Calculated properties

Within r2SCAN with HSE06 band edges, Tb at the Ge position in hexagonal GeO2 (in the growth that favours it most) (remark: further charges may be stable) is found to have a defect formation energy at mid-gap of 3.44 eV. Within r2SCAN + SOC, rhombohedral AcMo(BO3)2 (R-3) is found to have a magnetocrystalline anisotropy constant of -0.51 MJ/m³ and a magneto-crystalline anisotropy energy E_MCA of -0.40 meV per magnetic atom. Within r²SCAN, rhombohedral ZnSnAsP (R3m) is found to have a square root of the c-axis mean-square displacement (MSD) of Zn at 298 K of 0.117 Å, a r.m.s. amplitude of thermal vibration of Zn transverse to the c-axis at T = 298 K of 0.107 Å, a square root of the c-axis mean-square displacement (MSD) of Sn at 298 K of 0.102 Å, a r.m.s. amplitude of thermal vibration of Sn transverse to the c-axis at T = 298 K of 0.097 Å, a square root of the c-axis mean-square displacement (MSD) of As at 298 K of 0.092 Å and a r.m.s. amplitude of thermal vibration of As transverse to the c-axis at T = 298 K of 0.099 Å. Within r²SCAN, tetragonal Mg4PtAu3 (P4/mmm) is found to have a platinum electric field gradient (V_zz) of 1.99 ×10²¹ V/m² and an electric field gradient asymmetry η at the platinum nucleus of 0.00. FeTa2S4 (P-3m1) was studied in r2SCAN + SOC, where its Fe orbital moment for magnetization along the c axis equals 0.103 μ_B, its Ta orbital moment for magnetization along the c axis equals -0.008 μ_B, its Fe orbital moment for magnetization along the a axis equals 0.065 μ_B and its Ta orbital moment for magnetization along the a axis equals 0.000 μ_B. Electrons in CaBi2Se4 (R-3m) was studied in r2SCAN + SOC (remark: The undoped crystal's own electrons and holes change the coefficient by 10 μV/K or more up to 10¹⁸ per cm³ at 600 K and up to 10¹⁹ at 900 K, and the second set's often at heavier doping and lower temperature too. Those values hang on the gap, and on giving electrons and holes the same relaxation time. r2SCAN usually makes a gap too narrow. HSE06 gives these bands a gap of 0.58 eV), where its (PF/τ)_max (300 K) equals 2.2 ×10¹⁰ W/(m K² s), its (PF/τ)_max (600 K) equals 7.5 ×10¹⁰ W/(m K² s) and its (PF/τ)_max (900 K) equals 14 ×10¹⁰ W/(m K² s). A Cl-for-O substitution (Cl_O) in cubic Ba4Sb6O19 (I23) (site 2a at 0 0 0, in the growth that favours it most) was studied in r2SCAN with HSE06 band edges (remark: further charges may be stable), where its defect formation energy at mid-gap equals -0.61 eV. Recoil-free γ-ray resonance absorption by gold-197 in monoclinic Ba8RhPdAu2 (P2/m) was studied in r²SCAN, where its gold quadrupole splitting Δ equals 0.81 mm/s, its gold electric field gradient (V_zz) equals 7.37 ×10²¹ V/m² and its electric field gradient asymmetry η at the gold nucleus equals 0.44. monoclinic Rb2Ag(CO3)2 (C2/m) was studied in r2SCAN shifted to the HSE06 gap, where its index of refraction n for 589 nm light equals 1.62. Within r2SCAN+rVV10, hexagonal Cs6AlS4 (P63mc) is found to have an E_form of -1.34 eV per atom. Holes in SbTe (P-3m1) was studied in HSE06 + SOC, where its (PF/τ)_max (300 K) equals 5.1 ×10¹⁰ W/(m K² s) and its (PF/τ)_max (600 K) equals 7.8 ×10¹⁰ W/(m K² s). Recoil-free γ-ray resonance absorption by iridium-193 in tetragonal Ni8Ir (I4/mmm) was studied in r²SCAN, where its iridium quadrupole splitting Δ equals -0.10 mm/s, its iridium electric field gradient (V_zz) equals -0.67 ×10²¹ V/m² and its electric field gradient asymmetry η at the iridium nucleus equals 0.00.